We ran transition-state theory with Eckart tunneling on PW6B95-D3(BJ)//ωB97X-D3(BJ) on the gas-phase ligand exchange Ti(N(CH3)2)3Cp + Si2H6 → TiH(N(CH3)2)2Cp + CH3N(CH3)SiH2SiH3 (remark: not checked against measurements) and found that its log₁₀ of the second-order rate constant (cm³ molecule⁻¹ s⁻¹) in the infinite-pressure limit at 100 °C is -22.6, its log₁₀ of the second-order rate constant (cm³ molecule⁻¹ s⁻¹) in the infinite-pressure limit at 200 °C is -21.3, its log₁₀ of the second-order rate constant (cm³ molecule⁻¹ s⁻¹) in the infinite-pressure limit at 300 °C is -20.4 and its log₁₀ of the second-order rate constant (cm³ molecule⁻¹ s⁻¹) in the infinite-pressure limit at 400 °C is -19.7. When the band of the O-C stretch of CH3 bonded to O (2 modes per cell) at the reacting site after the step O-H* + SiPh(OMe)3 → O-SiPh(OMe)2* + MeOH on α-cristobalite SiO2(101) surface with 4.9 single silanol groups per nm² (1.6 nm² cell) is calculated with r2SCAN+rVV10 (remark: the product may have lower forms), the average interatomic distance in the bonds that stretch is 1.435 Å, the interatomic force constant along the bond axis, from the Cartesian Hessian is 19.7 eV/Å² and the fraction of the band's vibrational character from the assigned motion is 61 %. We ran HSE06 hybrid DFT on near-interface H interstitial in GeO2/Ge(111) (6.2 Å into the Ge from interface 1, bonded to 2 Ge at charge +1, bonded to 1 Ge at charge -1) (remark: one site in one model) and found that its integrated spin density in charge state 0 is 1 μ_B, its nearest-neighbor distance of the H atom, to Ge, charge state 0 is 1.682 Å, its net atomic charge on the H atom from IAO population analysis, charge state 0 is -0.07 e and its maximum on-site spin moment from Hirshfeld partitioning, on Ge, charge state 0 is 0.22 μ_B. We ran r2SCAN on HSE06 geometries on Al on Hf's site next to interstitial Cu in monoclinic HfO2 (P21/c) (charge +1, spin 1/2, about C1 symmetry, nucleus: Hf with 7 O at 2.04 to 2.22 Å, 3.88 Å from the atom with the most spin) (remark: hardly checked against measurements for such a metal; the isotropic part lacks core polarization) and found that its isotropic hyperfine coupling constant of ¹⁷⁷Hf is 2.75 MHz and its dipolar ¹⁷⁷Hf hyperfine coupling constant T (A∥ = a_iso + 2T) is 0.81 MHz. When a free-standing α-PbO2-type (Pbcn) GeO2(100) slab with 6 cation layers (indexed on a 4.3 × 5.3 × 4.8 Å cell, with 1 H2O taken up on each face per 25 Å² cell) is calculated with one-shot HSE06 on r2SCAN+rVV10 orbitals and geometries (remark: not checked against measurements; sensitive to the arrangement of H; the k-mesh can miss a band edge), the mean IE of the two faces is 8.85 eV, the χ (mean of both faces) is 4.65 eV and the calculated band gap (counting any surface states) is 4.20 eV. When the complex formed by F replacing O and N replacing O in corundum (Al2O3) (charge +1, spin 1/2, about C1 symmetry, nucleus: O with 4 Al at 1.85 to 2.03 Å, 2.72 Å from the atom with the most spin) is calculated with HSE06 hybrid DFT, the smallest-magnitude principal value of the ¹⁷O hyperfine tensor is -6.62 MHz, the intermediate-magnitude principal value of the ¹⁷O hyperfine tensor is -6.65 MHz, the largest-magnitude principal value of the ¹⁷O hyperfine tensor is -26.8 MHz and the core-polarization contribution to the ¹⁷O isotropic hyperfine coupling constant is 5.20 MHz. When a Cl atom (bonded to Hf, and to 3 Co of the surface; one of 2 alike) of intact adsorbed HfCp2Cl2 on bare Co(0001) (coverage 1.19 per nm²) is calculated with r2SCAN on r2SCAN+rVV10 geometries, the ground-state partial charge on Cl from Bader analysis is -0.66 e, the q_Bader(Cl) with the core hole (hole charge included) is -0.12 e and the gain in QTAIM electron population of the adsorbate due to the core hole (exaggerates the charge transfer) is 0.60. We ran PBE0-D3(BJ)//ωB97X-D3(BJ) on the gas-phase dissociative electron attachment e⁻ + Nb(O)H(OiPr)2 → Nb(O)H(OiPr)⁻ + OiPr (remark: not checked against measurements; a ground state's spin is unsure) and found that its minimum energy thermochemically required for the reaction at 0 K is 3.67 eV.